| compound | space group | system | theory | remark | result |
|---|---|---|---|---|---|
| bare Au(111) substrate | - | ordered monolayer of the carboxylic acid C8H8O2 (R-COOH → RCOO* + ½ H2, R = benzyl), packing density 4.58 molecules/nm², 2 per supercell | BEEF-vdW on rev-vdW-DF2 geometries | this kind of calculation missed its lab check; such changes were mostly too negative; without the herringbone reconstruction | work function change upon coating -0.36 eV |
| amorphous In-Zn oxide (In:Zn = 5:1) | - | O atom (neighbours In at 2.06 Å (which has 6 O), In at 2.09 Å (5 O), In at 2.11 Å (6 O); 2.67 Å from the defect) at an O vacancy with one H 3.7 Å away (charge -1; as H on metal; the missing O was bonded to 3 In; the metals nearest to the vacant site are In at 1.9 Å, In at 2.0 Å, In at 2.4 Å, In at 2.7 Å and Zn at 4.0 Å) | r2SCAN ΔSCF | not checked against measurements; a learned potential made the glass; the structure isn't a minimum in HSE06; it may ionize in a larger cell; metals trap two of the electrons, and in HSE06 such forms are almost never as stable as charge +1; without the cell's charged background, about 0.2 eV higher per unit of positive charge | core-electron binding energy shift ΔCEBE of O 1s from the O mean in the defect-free film -0.93 eV |
| gaseous SnCl(NMe2) | - | name: chloro(dimethylamido)tin | binary-encounter-Bethe (BEB) theory on G0W0 levels//ωB97X-D3(BJ) | not checked against measurements | ⟨σ_ion v⟩ for Maxwellian electrons at kT_e = 2 eV 6.4e-16 m³/s; ⟨σ_ion v⟩ for Maxwellian electrons at kT_e = 3 eV 4.6e-15 m³/s; ⟨σ_ion v⟩ for Maxwellian electrons at kT_e = 5 eV 2.7e-14 m³/s; ⟨σ_ion v⟩ for Maxwellian electrons at kT_e = 10 eV 1.3e-13 m³/s |
| Si0.75Ge0.25(110)/SiO2 interface with Si0.75Ge0.25 pseudomorphically strained to Si | - | Si dangling bond (backed by three Si, a centre of the Pb family) near the interface, 0.7 Å into the Si0.75Ge0.25 from interface 2, total charge 0, reaction: Si• + H2O → Si-OH + H | HSE06 + transition-state theory with a kT/h prefactor | one path at one site in one model; the bonds that change differ from those named; the released atom ends up bonded, not free; the products have a lower arrangement; not checked against measurements | log10(k_rev/s⁻¹) with zero-point energy correction at 125 °C 6.2; log10(k_rev/s⁻¹) with zero-point energy correction at 400 °C 9.2 |
| Si3H8* + Cl* → SiH3SiH2SiH2* + HCl* on Si-terminated NbSi2(10-12) with a Cl precoverage of 9.1 per nm² | - | lateral cell area: 1.53 nm² | harmonic transition-state theory on r2SCAN+rVV10//rev-vdW-DF2 | the same calculation in rev-vdW-DF2 missed its lab check on clean surfaces' barriers; the surface itself rearranges; the layer rearranges into a lower form than its reference; the layer rearranges into a higher form than its reference, and a lower one may exist; the layer has a lower arrangement that the search missed; the barrier may be too high, as the path starts above the reactants' lowest state; the search may have missed a lower arrangement of the layer; may include a further rebuilding of the surface | common logarithm of the rate constant of the back reaction in s⁻¹ per site, at 300 °C and unit coverages -7.5 |
| germanium-I | - | fluorine–vacancy complex (F(i)–V(Ge)), charge -1, at the measured lattice, C1 point symmetry with approximate Cs | HSE | the ground state's spin is unsure; another spin is lower in r2SCAN | d(F–Ge) at the defect (64-atom host supercell, 1 k-point) 1.793 angstrom |
| CuCl adsorbed on the Cu(111) surface | - | - | detailed balance with unit sticking on RPBE//rev-vdW-DF2 | the same calculation in rev-vdW-DF2 missed its lab check on binding energies | base-10 logarithm of the desorption rate constant in s⁻¹ at 200 °C -1.7 |
| amorphous multicomponent oxide with In, Ga and Zn cations in a mole ratio of 5:1:6 | - | Ga atom (with a share of the trapped electrons; neighbours O at 1.86, 1.92 and 2.08 Å; nearest metal Zn at 2.40 Å; 2.67 Å from the defect) at an O vacancy holding one H (charge -1; as H on metal; the missing O was bonded to 3 In and 1 Ga; nearest metals In at 2.2 Å, In at 2.6 Å, Ga at 2.7 Å, In at 2.8 Å and In at 3.3 Å) | HSE06 on r2SCAN geometries | such values missed their lab check; a learned potential made the glass; it may ionize in a larger cell; metals trap two of the electrons, and in HSE06 such forms are almost never as stable as charge +1 | ⁷¹Ga NMR quadrupolar coupling parameter C_Q 26.1 MHz; ηQ 0.26 |
| silicon-I | - | substitutional tellurium (Te(Si)), charge state +2 | r2SCAN + T-matrix | not checked against measurements | lowest phonon scattering resonance frequency (sharp or broad) from phase-shift analysis 2.8 THz |
| adsorbate-free Ni(111) | - | band of the symmetric Ni-Mo stretch of Mo bonded to Cl, three Ni and two O (mixed with the motion of the slab's own bonds; one mode per cell) at the reacting site after the step MoO2Cl2 → MoO2Cl* + Cl*, A_cell = 0.8 nm² | GGA-PBEsol | such values missed their lab check in r2SCAN+rVV10; the product may have lower forms | harmonic vibrational frequency 305 cm^-1 |
| amorphous AlOF (a-AlOF) | - | ligand transfer F* + SiHCl(CH3)2 → H* + SiFCl(CH3)2, which hands H to a top Al atom (originally bonded to 4 F and 2 O), A = 1.39 nm² per surface cell | HSE06-D3(BJ)//r2SCAN+rVV10 | not checked against measurements; one site of one small amorphous model; the starting site has a lower form | pre-reaction adsorption energy, negative for a bound state -0.93 eV; net reaction energy including product desorption, relative to the separated reactants 0.48 eV; ΔE_rxn (separated reactants → adsorbed products, before desorption) 0.60 eV |
| non-crystalline Ga-Zn oxide of metal composition Ga:Zn = 1:1 | - | O atom (of those within 4 Å) whose 1s level changes most at interstitial H (charge -1) | r2SCAN ΔSCF | not checked against measurements; a learned potential made the glass; without the cell's charged background, about 0.2 eV higher per unit of positive charge; some sites aren't minima in HSE06; some sites include a lasting rearrangement of the glass; most sites probably have a lower form | O 1s core-level binding energy shift relative to the O average in the defect-free film, averaged over the 6 sites bonded to 1 Ga and 3 Zn -0.24 eV |
| HfZrO4 (HZO) | Pc | tantalum–scandium complex (Ta(Hf)–Sc(Hf)), polar orthorhombic phase, Hf and Zr in alternate (001) planes, charge +1, spin 1/2, about C1 symmetry, nucleus: Ta with 7 O at 1.92 to 2.24 Å, part of the defect, 4.35 Å from the atom with the most spin | PBEsol on HSE06 geometries | transition-metal guests' couplings missed their lab check; the PAW potential made test molecules' isotropic parts too large; the isotropic part lacks core polarization | Fermi contact term of the ¹⁸¹Ta hyperfine coupling 0.75 MHz |
| single Zn atom adsorbed at a close-packed step of Rh(100) | - | - | RPBE | - | E(step foot) − E(terrace) -0.249 eV |
| non-crystalline Ga-Zn oxide of metal composition Ga:Zn = 1:5 | - | O atom (bonded to 2 Ga and 1 Zn; to 2 Ga and 2 Zn without the defect; 2.91 Å from the defect) at an O vacancy holding two H (charge +2; as one H on metal and a hydroxyl; the missing O was bonded to 2 Ga and 1 Zn; nearest metals Ga at 1.7 Å, Zn at 2.0 Å, Ga at 2.9 Å, Zn at 3.0 Å and Ga at 3.3 Å) | HSE06 on r2SCAN geometries | such values missed their lab check; a learned potential made the glass; the sign means little, as η is near 1 | C_Q(¹⁷O) 4.47 MHz |
| adsorbate-free Mo(110) | - | band of the bend of CH bonded to two C and N (mixed with the rock of CH3 bonded to C; C-C stretch of CH3 bonded to C; the lower in wavenumber of 2 such; 2 modes per cell) at the reacting site after the step SiH3(NiPr2) → SiH3* + NiPr2*, A_cell = 1.1 nm² | r2SCAN+rVV10 | the product may have lower forms | fraction of the band's vibrational character from the assigned motion 45 % |